Simulation summary

According to GGA-PBE, monoclinic Ga<sub>2</sub>GeSiO<sub>7</sub> (Cm) has a mass density of 4.633 g/cm3, a mean distance to the closest neighbouring atom of 1.729 angstrom, a lattice parameter a of 6.585 angstrom, a cell parameter along the b axis of 8.119 angstrom, a unit cell dimension c of 4.996 angstrom and a lattice angle β of the conventional cell of 109.1 °. At the GGA-PBE level, BaSrMgReO6 (F-43m) (+0.75% uniaxial strain along [001]) shows an average volume per atom of 13.2 Å³/atom. At the GGA-PBEsol level, Zr3TiN4 (R-3m) shows an average volume per atom of 11.2 Å³/atom. According to PET-OMat-S (machine-learned potential), orthorhombic BiOBr (bismuthyl bromide) (Pnma) (biaxially strained by +1.5% in the (001) plane) has an energy relative to the unstrained structure of 2.046 meV per atom and an average in-plane normal stress (+ tensile, − compressive) of 0.881 GPa. According to SevenNet-l3i5 (machine-learned potential), rhombohedral CaSnF<sub>6</sub> (R-3) has an average volume per atom of 18.8 Å³/atom. At the GGA-PBEsol level, Na2PO8Cl (P3) (+3% uniaxial strain along [0001]) shows a computed bandgap energy of 0.00 eV. According to PET-OMat-S (machine-learned potential), monoclinic ordered GeSe<sub>0.8</sub>Te<sub>0.2</sub> (C2/m) has an E<sub>f</sub> of -0.17 eV atom⁻¹. According to GGA-PBEsol, tetragonal KScHf<sub>2</sub>O<sub>6</sub> (P4/mmm) has a mass density of 6.853 g/cm3, a mean distance to the closest neighbouring atom of 2.160 angstrom, a lattice parameter a of 4.006 angstrom, a unit cell dimension c of 8.110 angstrom and a ⟨d<sub>NN</sub>⟩ (Sc site, 12-fold coordination) of 2.671 angstrom. At the GGA-PBEsol level, Al4GaInN6 (Cm) shows an E<sub>f</sub> of -1.08 eV atom⁻¹. According to HSE06@PBE, a sheet of HfZrS2Se2 (+3% biaxial strain in its plane) has a computed bandgap energy of 1.96 eV. According to GFN1-xTB (tight binding), trigonal Ga<sub>6</sub>AsN<sub>5</sub> (P31m) (+2.4% biaxial strain in (0001), no Poisson relaxation) has an energy relative to the unstrained structure of 10.24 meV per atom and an average in-plane normal stress (+ tensile, − compressive) of 4.537 GPa. At the GGA-PBE level, hexagonal Ag<sub>2</sub>In (P6<sub>3</sub>/mmc) shows a mass density of 9.314 g/cm3, a mean distance to the closest neighbouring atom of 2.832 angstrom, a lattice parameter a of 4.819 angstrom, a unit cell dimension c of 5.861 angstrom and an avg. 1NN shell distance (Ag site) of 3.067 angstrom. At the GGA-PBEsol level, orthorhombic BaPbTi<sub>2</sub>O<sub>6</sub> (Pmm2) shows an average volume per atom of 12.6 Å³/atom. According to r²SCAN, cubic ordered Hf<sub>0.75</sub>Ti<sub>0.25</sub>N (Pm-3m) has an average volume per atom of 11.1 Å³/atom. According to PBE+D3, α-trilithium antimonide has an average electron effective mass of 0.26 mₑ. At the DFT-LDA level, cobalt aluminum oxide spinel (ε_[110] = -2.4%, uniaxial) shows a magnetization M of 0.00 μ_B/atom. According to GFN1-xTB (tight binding), orthorhombic AlB<sub>3</sub>N<sub>4</sub> (Pmm2) (remark: doubtful: it relaxed to a cell whose proportions differ from the given one's by over 8%) has an average volume per atom of 11.5 Å³/atom. At the HSE level, cubic Cs<sub>2</sub>AgScCl<sub>6</sub> (Fm-3m) shows a computed bandgap energy of 4.94 eV. According to PET-OMat-S+D3(BJ) (machine-learned potential), MgZn3O4 (P3m1) (-1.2% biaxial strain in the (0001) plane) has an average volume per atom of 11.9 Å³/atom. According to GGA-PBE, trigonal RuCoPtSi<sub>6</sub> (P3m1) has a mean density of states in a window of roughly ±0.2 eV centred on E<sub>F</sub> of 0.361 states/eV per atom. At the r2SCAN+rVV10 level, orthorhombic K<sub>2</sub>LiVS<sub>4</sub> (Fddd) (biaxially strained by +2% in the (001) plane) shows an average electron effective mass of 1.69 mₑ. According to GGA-PBE, orthorhombic CoNiGeSi (Pmn2<sub>1</sub>) (biaxially strained by -3.6% in the (001) plane) (remark: doubtful) has a distance from Co to its farthest first-shell neighbor of 2.872 angstrom. According to Stillinger-Weber (force field), cubic ordered ZnTe<sub>0.75</sub>S<sub>0.25</sub> (P-43m) has an average volume per atom of 26.1 Å³/atom. According to SevenNet-l3i5 (machine-learned potential), LuGaO3 (P63cm) has a stiffness matrix element C44 of 104.1 GPa, a ν<sub>H</sub> of 0.300, a polycrystalline longitudinal sound velocity of 5.843 km s⁻¹, a polycrystalline shear wave velocity of 3.125 km s⁻¹ and a Debye temperature derived from elastic moduli of 453.3 K.